First-principles data

r²SCAN predicts that NbV4Ru (space group Amm2) has a reflectance at 589 nm of 62.84 %, a refractive index at 589 nm of 3.441, an extinction coefficient at 589 nm of 4.161, a refractive index at 193 nm of 0.923 and an extinction coefficient at 193 nm of 2.652. HSE12 predicts that NaCl-type MgSe has a volume of 20.3 Å³ per atom. r²SCAN gives CsKCdPb (space group Ama2, No. 40) a calculated widest gap near the Fermi level of 0.442 eV and a calculated gap between filled and empty levels of 0.442 eV. v2-sregTM predicts that Fe2CoPd3 (space group P4/mmm) has a density of states within about 0.2 eV of the Fermi level of 0.713 states/eV per atom, a spin polarisation near the Fermi level of -64.09 % and a largest spin moment on one atom of 3.020 μB. PET-MAD-S 1.6 (machine-learned potential) predicts that InHf<sub>2</sub>Zr<sub>3</sub>N<sub>4</sub> (space group C2/m, No. 12) has a transverse speed of sound in a polycrystal of 2.941 km/s and an elastic Debye temperature of 398.8 K. BEEF-vdW gives a (110) film of Hf2Au3Cu (about 7 Å thick, with Pd for the outermost Au) a calculated band gap of 0.00 eV. PET-OMat-S (machine-learned potential) gives neutral Mg on the Ni site (MgNi) in C15b MgLaNi<sub>4</sub> (24-site supercell, all Δμ = 0 relative to the elemental phases) a formation energy of 0.64 eV. GGA-PBEsol predicts that S-site B (BS) (6-fold site) in Nb<sub>3</sub>S<sub>4</sub> (space group P6<sub>3</sub>/m, No. 176) (substituted fraction x = 1/16) has a density of states within about 0.4 eV of the Fermi level of 0.411 states/eV per atom. HISS+SOC predicts that Al-site Ti (TiAl) in WAl<sub>12</sub> (space group Im-3, No. 204) (8.33% Ti-doped) has a density of states within about 0.4 eV of the Fermi level of 0.332 states/eV per atom. BLYP predicts that Ag substituting for Ni in Li2NiCuO4 (space group P2/m) (1 in 4) has a density of states within about 0.4 eV of the Fermi level of 0.236 states/eV per atom. r²SCAN predicts that a (001) film of Sc2NiAl4Si2 (about 9 Å thick (on the ordered crystal's own axes), with Mg for the outermost Sc) (remark: doubtful) has a work function of 3.13 eV. DFT-LDA gives a neutral vacant Pb site (VPb) (site 1 of 4) in Pb<sub>3</sub>SSe<sub>2</sub> (space group P-1, No. 2) (24-site supercell, all Δμ = 0 relative to the elemental phases) a formation energy of 2.09 eV. GGA-PBEsol gives a thin film exposing the (010) face of Li<sub>2</sub>TlCl<sub>3</sub> (about 8 Å thick, orientation given in the ordered crystal's axes, with rubidium in place of the outermost thallium) an electron affinity of 1.78 eV. PBEsol+DMFT gives epsilon-FeSi-type NiSi a largest lasting moment of a d shell in the paramagnet of 0.000 μB and a largest instantaneous moment of a d shell of 0.963 μB. PBE0-1/3 predicts that ordered ZnSn<sub>0.5</sub>Ge<sub>0.5</sub>P<sub>2</sub> (space group I-4, No. 82) has a calculated widest gap near the Fermi level of 3.114 eV and a calculated gap between filled and empty levels of 3.114 eV. r²SCAN predicts that Ir<sub>3</sub>RhCo<sub>4</sub> (space group R3m, No. 160) has a density of states within about 0.2 eV of the Fermi level of 0.968 states/eV per atom, a spin polarisation near the Fermi level of -30.21 % and a largest spin moment on one atom of 2.062 μB.